{"formula": "MnIr intermetallic", "sg": "No. 141", "xc": "r2SCAN meta-GGA", "density [g/cm³]": 14.91, "atomisation energy per atom [eV atom⁻¹]": 5.55, "DOS at the Fermi level [per eV per atom]": 0.492}
{"formula": "CdZnSnSb2Te", "sg": "No. 156", "case": "temperature: 300", "xc": "scattering in proportion to the density of states in r²SCAN", "S (undoped, T = 300 K, τ⁻¹ ∝ DOS) [uV/K]": -98}
{"formula": "cubic dicalcium stannide", "sg": "No. 225", "experiment": "Ca2Sn (Pnma): band gap 0.9 eV (298 K, from conductivity slope or optical absorption edge, not stated which)", "xc": "HSE06 hybrid DFT", "calculated Eg^dir [eV]": 1.22}
{"formula": "LiMnMoO4F", "sg": "No. 9", "xc": "HSE06 hybrid DFT", "calculated Eg^dir [eV]": 3.59, "calculated band gap with SOC [eV]": 3.45}